Computed values

r2SCAN meta-GGA run on spinel Sc₂ZnO₄ finished: high-frequency dielectric constant = 4.15, frequency of the softest optical mode at the Brillouin-zone center = 117 1/cm, maximum zone-center phonon frequency with LO-TO splitting = 673 1/cm
r2SCAN meta-GGA run on Lu₂Ba₃O₅Se (P4/mmm) finished: high-frequency dielectric constant = 4.44, frequency of the softest optical mode at the Brillouin-zone center = 39 1/cm, maximum zone-center phonon frequency with LO-TO splitting = 738 1/cm
r2SCAN meta-GGA run on BePb₆I₁₄ (R3) finished: high-frequency dielectric constant = 5.15
r2SCAN meta-GGA run on HfLu₂O₅ (Imm2) finished: high-frequency dielectric constant = 4.07, frequency of the softest optical mode at the Brillouin-zone center = 92 1/cm, maximum zone-center phonon frequency with LO-TO splitting = 704 1/cm
r2SCAN meta-GGA run on Pb₂TlO₂Cl₃ (C2/m) finished: high-frequency dielectric constant = 4.80
r2SCAN meta-GGA run on PbGeB₂O₆ (R-3) finished: high-frequency dielectric constant = 3.77, frequency of the softest optical mode at the Brillouin-zone center = 88 1/cm, maximum zone-center phonon frequency with LO-TO splitting = 1377 1/cm
r2SCAN meta-GGA run on PtNa₂C₂ (P-3m1) finished: high-frequency dielectric constant = 9.45